Calculated properties

With hybrid DFT (HSE06), we obtain for the (C_Si + Au_Si) complex in diamond cubic Si (charge -1, spin 1, about C3v symmetry, nucleus: Au with 1 C at 2.26 Å and 3 Si at 2.46 to 2.47 Å, part of the defect and with the most spin) (remark: transition-metal guests' couplings missed their lab check; the orbital term is left out, and may be large) a ¹⁹⁷Au isotropic hyperfine coupling constant of -38.6 MHz and a b(¹⁹⁷Au) (A_∥ = A_iso + 2b) of -7.67 MHz. With PBEsol on rescaled r²SCAN geometries, we obtain for a free-standing 1.74 nm thick (110) film of Ag [Fm3̄m, no. 225] (12 atomic layers) (remark: this method missed its lab check on elements' work functions) an electron work function of 4.33 eV. With hybrid DFT (HSE06), we obtain for an N dangling bond (backed by two Si) near the interface of nitrided SiO2 on Si0.75Ge0.25(110) strained to Si (0.2 Å into the Si0.75Ge0.25 from interface 2, Fermi level at the VBM of Si0.75Ge0.25, against H2 molecules) (remark: one site in one model; the defect moves or rebonds away from this site; not checked against measurements) a formation energy of the defect in charge state +1 relative to the same site passivated by hydrogen of 0.82 eV and a formation energy of the defect in charge state 0 relative to the same site passivated by hydrogen of 1.17 eV. Calculations on an As_Sn center in cassiterite (SnO₂) (charge +1, no free-carrier scattering, 1e20 defects/cm³) with PBEsol (partly with r²SCAN force constants) + T-matrix and Boltzmann transport (remark: the same calculation in r2SCAN missed its lab check on dopants that give free carriers; the defect's scattering is probably a little low) yield an average phonon-defect scattering rate at 1.5 THz due to force-constant changes only of 0.29 ns⁻¹, an average phonon-defect scattering rate at 2 THz due to force-constant changes only of 1.1 ns⁻¹, an average phonon-defect scattering rate at 3 THz due to force-constant changes only of 22 ns⁻¹, an average phonon-defect scattering rate at 4 THz due to force-constant changes only of 25 ns⁻¹, an average phonon-defect scattering rate at 6 THz due to force-constant changes only of 45 ns⁻¹ and an average phonon-defect scattering rate at 8 THz due to force-constant changes only of 96 ns⁻¹. With HSE06 (relaxed in HSE06), we obtain for N on O's site in amorphous InGaZnO4 of low density (5.24 g/cm³) (at an O site originally bonded to Ga at 1.81 Å, Ga at 1.86 Å, Zn at 2.00 Å, Fermi level at the conduction band minimum, against ½N2 and ½O2) (remark: a learned potential made the glass; not checked against measurements, and a related check on crystals missed; one site in one model; includes a lasting rearrangement of the glass) an energy of formation for charge state +1 of 6.14 eV. With ωB97M-V//ωB97X-D3(BJ), we obtain for the gas-phase dissociation GeMe(NH2)3⁺ → Ge(NH2)3⁺ + CH3 (remark: not checked against measurements) a dissociation energy at 0 K of 0.98 eV. Calculations on the gas-phase reaction TaF5(thf) → TaF5 + THF (thf: tetrahydrofuran) with a collision-limit estimate on ωB97M(2)//PBE0-D3(BJ) (remark: not checked against measurements) yield a log10 of the upper-bound first-order rate constant (s⁻¹) in the high-pressure limit at 200 °C of 4.3, a log10 of the upper-bound first-order rate constant (s⁻¹) in the high-pressure limit at 300 °C of 6.7 and a log10 of the upper-bound first-order rate constant (s⁻¹) in the high-pressure limit at 400 °C of 8.4. Calculations on polar orthorhombic (Pca2_1) HfO₂, La on 3.12% of cation sites, Sc on 3.12% of cation sites, compensating O vacancies on 1.56% of O sites (stress-free, one quasi-random Hf30LaScO63 cell, single domain, axis 1 the long one and 3 along the polarization as counted from fluorite) with DFT (r2SCAN) (remark: not checked against measurements) yield a piezoelectric constant e33 of -1.31 C/m2, a piezoelectric constant e31 of -1.73 C/m2, a piezoelectric constant e32 of -1.58 C/m2, a piezoelectric constant e15 of -0.30 C/m2 and a piezoelectric constant e24 of 0.54 C/m2. With harmonic transition-state theory on optB88-vdW//rev-vdW-DF2, we obtain for the reaction Ru(PhEt)(chd)* + O* → Ru(cyclo[CH2CHCHCHCHCH])(PhEt)* + OH* on Ru(0001) precovered with 7.5 O per nm² (1.59 nm² cell, PhEt: ethylbenzene, chd: 1,3-cyclohexadiene) (remark: the same calculation in rev-vdW-DF2 missed its lab check on clean surfaces' barriers; may be too fast, as any rise to the separated fragments isn't counted) a 200 °C forward rate constant per site at unit coverages, log10(k/s⁻¹) of 5.8, a 300 °C forward rate constant per site at unit coverages, log10(k/s⁻¹) of 7.1 and a 400 °C forward rate constant per site at unit coverages, log10(k/s⁻¹) of 8.0. With PBEsol (partly with r²SCAN force constants) + T-matrix and Boltzmann transport, we obtain for a Hᵢ center in periclase (MgO) (charge -1, no free-carrier scattering, 1e20 defects/cm³) (remark: the same calculation in r2SCAN missed its lab check on dopants that give free carriers; the defect's scattering is probably a little low) a κ_L reduction at 300 K of 25 % and a Δ(1/κ) at 300 K of 6.0 m K/kW. Calculations on the saddle-point configuration for an inward C hop at the (Al,Ni)-terminated NiAl(110) surface (1.4 C atoms/nm², between its most stable site up to 2.15 Å deep and that 2.15 to 4.3 Å deep) with rev-vdW-DF2 (remark: a whole plane shifted sideways, so it may depend on the slab's size) yield a frequency ν of the softer of the two C vibrations perpendicular to the diffusion path, host held fixed of 633 cm⁻¹ and an upper transverse-mode frequency of carbon in the rigid-lattice approximation of 648 cm⁻¹. With r²SCAN+rVV10, we obtain for the reaction O-H* + Hf(NMe2)4 → O-Hf(NMe2)3* + HNMe2 (Hf(NMe2)4 = tetrakis(dimethylamido)hafnium) on hydroxylated wurtzite ZnO(0001), with 5.6 bridging OH per nm² (1.08 nm² cell) (remark: the polar slab has an unscreened field) a length of the new Hf-O bond in the product of 1.88 Å.